First-principles data

1. Ta<sub>2</sub>HfC<sub>3</sub> in Cmcm, No. 63: r²SCAN+rVV10 (remark: doubtful) electronic density of states near the Fermi level (within about 0.4 eV) 0.265 states/eV per atom
2. Mo2CrN3 in R-3: DFT (r2SCAN) (remark: doubtful) electronic density of states near the Fermi level (within about 0.4 eV) 0.372 states/eV per atom, spin polarisation in the vicinity of the Fermi level 10.66 %, largest on-site spin moment 2.154 μB
3. Ni<sub>3</sub>RuSi<sub>8</sub> in P4/mmm, No. 123: PW91 electronic density of states near the Fermi level (within about 0.4 eV) 0.254 states/eV per atom
4. VNbO<sub>4</sub> in Pmn2<sub>1</sub>, No. 31, uniaxial strain ε = +0.75% along [010]: r²SCAN+rVV10 electronic density of states near the Fermi level (within about 0.4 eV) 0.361 states/eV per atom, spin polarisation in the vicinity of the Fermi level 81.22 %, largest on-site spin moment 1.744 μB
5. HfW<sub>3</sub>O<sub>8</sub> in P2/m, No. 10: DFT (PBE) electronic density of states near the Fermi level (within about 0.4 eV) 0.410 states/eV per atom, Hill-averaged shear modulus G<sub>H</sub> 111.0 GPa, E<sub>VRH</sub> 289.5 GPa
6. W3ReS2Se6 in Pm: GFN1-xTB (tight binding) (remark: doubtful: it relaxed to a cell whose proportions differ from the given one's by over 8%) electronic density of states near the Fermi level (within about 0.4 eV) 0.215 states/eV per atom
7. Mg4WSiO8 in P3m1, on the lattice of Mg4GeSiO8: MS2 electronic density of states near the Fermi level (within about 0.4 eV) 0.410 states/eV per atom
8. Pd<sub>2</sub>PtHfGe<sub>2</sub> in P2/m, No. 10: DFT (PBEsol) electronic density of states near the Fermi level (within about 0.4 eV) 0.564 states/eV per atom